First-principles data

The reaction Hf-O + H2O → Hf-OH + H-O of one molecule with one Hf-O bond in amorphous HfAl2O5 (at one 2.07 Å bond picked for a low transition state, with the attacked Hf bonded to 7 O, and the leaving O to 2 Al and 1 Hf at angles of 103° and 104° to the bond, with the molecule beside it, before it reacts) was studied in r²SCAN+rVV10 (remark: a learned potential made the glass; other bonds change too), where its distance from the attacked Hf to the leaving O equals 1.89 Å, its distance from the attacked Hf to the molecule's O equals 2.14 Å, its distance from the molecule's O to the transferred H equals 1.00 Å and its distance from the leaving O to the transferred H equals 2.45 Å.

The reaction Hf-O + NH3 → Hf-NH2 + H-O of one molecule with one Hf-O bond in amorphous HfSiO4 (at one 1.93 Å bond picked for a low transition state, with the attacked Hf bonded to 6 O, and the leaving O to 2 Hf at an angle of 144° to the bond, in the product) was studied in r²SCAN+rVV10 (remark: a learned potential made the glass; other bonds change too; the attacked bond doesn't fully break), where its distance from the attacked Hf to the leaving O equals 2.12 Å, its distance from the attacked Hf to the molecule's N equals 2.20 Å, its distance from the molecule's N to the transferred H equals 3.05 Å and its distance from the leaving O to the transferred H equals 0.97 Å.

Within r²SCAN+rVV10, the reaction Hf-O + CH3OH → Hf-OCH3 + H-O of one molecule with one Hf-O bond in a-HfO2 (at one 2.12 Å bond picked as typical, with the attacked Hf bonded to 6 O, and the leaving O to 4 Hf at angles of 89°, 102° and 137° to the bond, in the product) (remark: a learned potential made the glass; other bonds change too; the molecule falls apart with no barrier) is found to have a distance from the attacked Hf to the leaving O of 3.54 Å, a distance from the attacked Hf to the molecule's O of 2.05 Å, a distance from the molecule's O to the transferred H of 1.88 Å and a distance from the leaving O to the transferred H of 0.97 Å.